{"compound": "(101)-oriented α-cristobalite SiO₂ with a single-silanol surface concentration of 4.9 × 10¹⁴ cm⁻²", "system": "Sc atom (bonded to 11 C, and to O of the surface) of intact adsorbed ScCp3, at a coverage of 0.61/nm²", "method": "r2SCAN ΔSCF on r2SCAN+rVV10 geometries", "remark": "its lab check passed, but had no case like this; partly dissociated, with a bond stretched by over 18%; its calibration, in a metal, may not carry over; less sure for a transition metal in a compound", "E_B(Sc 2p3/2) (adsorbate-free surface E_vac = 0, calibrated to one experimental line) [eV]": 405.04}